Formula	Case	Method	Distance between Au and its nearest neighbor P in the +2 charge state [Å]	Au displacement from the ideal lattice site, charge state +2 [Å]	Distance between Au and its nearest neighbor P in the +1 charge state [Å]	Au displacement from the ideal lattice site, charge state +1 [Å]	Distance between Au and its nearest neighbor P in the 0 charge state [Å]	Au displacement from the ideal lattice site, charge state 0 [Å]
c-boron phosphide	substitutional gold impurity at the boron site (AuB)	HSE06	2.23	0.22	2.23	0.17	2.24	0.13